Computed values

PBEsol predicts that the step along [01-1] (that of faces tilted towards (111)) on the (211) surface of W (space group Im-3m) (unreconstructed, one layer high, from the vicinal (855) surface with terraces 11.8 Å wide, for the W atom with 7 neighbours within 3.28 Å) has an outward displacement from the bulk position normal to the vicinal surface of -0.27 Å, a mean bond strain with respect to the bulk crystal of -4.4 % and an ε_d − E_F (occupied states only) of -2.13 eV.